First-principles data

- Ni1 Si1 Ti1 (P-62m), (10-10) surface, 15.7 Å film: HISS (remark: doubtful: it includes the strain energy of another functional's geometry) surface energy 2.88 J/m²
- Rh1 V4 (C2/m), (010) surface, 8.3 Å film: SevenNet-l3i5 (machine-learned potential) surface energy 2.24 J/m²
- As6 La1 Y5 (C2/m), (010) surface, 6.2 Å film: DFT (PBEsol) surface energy 1.55 J/m²
- Ca1 Co2 P1 Si1 (I4mm), (100) surface, 7.6 Å film: r²SCAN+rVV10 surface energy 1.98 J/m²
- Y5NiAu4 (P4/mmm), (101) surface, 10.3 Å film: HISS (remark: doubtful: it includes the strain energy of another functional's geometry) surface energy 1.24 J/m²
- manganese diantimonide (Pa-3), (111) surface, 3.7 Å film: r2SCAN meta-GGA surface energy 0.53 J/m²
- Mn2Ag2AlS6 (C2/m), (010) surface, 5.1 Å film: HSE06 hybrid DFT (remark: doubtful: it includes the strain energy of another functional's geometry) surface energy 0.42 J/m²
- Mo4 Ta1 W1 (Cmmm), (100) surface, 4.5 Å film: DFT (PBEsol) surface energy 3.10 J/m²